1. Fe2Se3S in Pm, #6: r2SCAN meta-GGA max. EO coefficient r_ij 1.07 pm/V, largest product of the cubed refractive index and the Pockels coefficient 96.3 pm/V, largest electro-optic n³r normalised to the permittivity along the field 3.69 pm/V